Computed values

Formula	Symmetry	Method	Depth of the self-trapped electron's level [eV]	Electron self-trapping energy [eV]	Depth of the level of an electron self-trapped on Ti [eV]
orthorhombic La2O7Ti2	No. 36	r²SCAN	0.84	0.29	0.84